[DFT (r2SCAN)] Cu7Au2 (No. 162): atomic volume = 13.2 Å³/atom
[DFT (PBEsol)] InTiPt6 (P4/mmm): atomic volume = 15.4 Å³/atom
[PET-OMat-S (machine-learned potential)] La8Cu2Ag (C2/m): atomic volume = 30.8 Å³/atom
[DFT-LDA] LiLuNiPb (No. 216): atomic volume = 16.2 Å³/atom
[DFT (PBEsol)] TiTaRe2Mo2 (No. 44), under 10 GPa pressure: atomic volume = 15.7 Å³/atom
[DFT (PBEsol)] CSi4 (No. 44): atomic volume = 15.5 Å³/atom
[PBEsol+D3] Mg2SnSiN4 (No. 82): atomic volume = 12.3 Å³/atom
[AM05] ZnLi7 (Fm-3m): atomic volume = 17.2 Å³/atom